* orthorhombic Hf₂ZrCN₂ (Imm2), neutral Hf vacancy (site 1 of 2), relative to the pure elements, supercell of 30 atoms: GGA-PBEsol defect formation energy 4.65 eV
* rhombohedral sodium niobate (R3c), substitutional Li impurity at the Na site, 1-in-8 replacement: HSE06@PBE computed widest gap near the Fermi level 4.725 eV, computed gap between filled and empty levels 4.725 eV; vs experiment: undoped NaNbO3 (perovskite, Pbcm): band gap 3.3 eV
* R-niobium pentoxide, (110) slab, d_slab = 3.7 Å: LAK electron affinity 4.08 eV; vs experiment: Nb2O5 (phase not stated): electron affinity 4.25 eV
* hexagonal Si₂CGe (P6₃mc), (101̄0) slab, d_slab = 5.9 Å: PBE+D3(BJ) work function 4.75 eV